First-principles data

Within ωB97M-V//ωB97X-D3(BJ), the gas-phase electron-impact dissociative ionization e + Ga(OAc)3 → Ga(OAc)2⁺ + OAc + 2e (remark: not checked against measurements) is found to have a thermochemical threshold energy at 0 K of 11.08 eV. the gas-phase dissociative ionization e⁻ + CF3CO → CF3C + O⁺ + 2 e⁻ (parent molecule: trifluoroacetyl radical) was studied in ωB97M-V//ωB97X-D3(BJ) (remark: not checked against measurements; unsure, as CCSD(T) disagrees), where its thermochemical threshold energy at 0 K equals 21.84 eV.